When AgMgF3 (space group Pnma) is calculated with r2SCAN + spin-orbit coupling, the VB spin splitting is 0.00 meV, the spin-splitting parameter α of the valence band is 0.00 eV Å, the spin splitting of the conduction band is 0.00 meV and the linear spin-splitting coefficient of the conduction band is 0.00 eV Å.

When FeRh$_6$Ir (space group P4/mmm) is calculated with r²SCAN, the plasma frequency ω$_p$ is 4.93 eV, the root-mean-square Fermi velocity is 4.05 ×10⁵ m/s, the ρ·λ is 9.04 ×10⁻¹⁶ Ω m², the min. plasma freq. is 4.66 eV, the highest plasma frequency ω$_p$ in any direction is 5.07 eV and the ρ × λ (best axis) is 8.90 ×10⁻¹⁶ Ω m².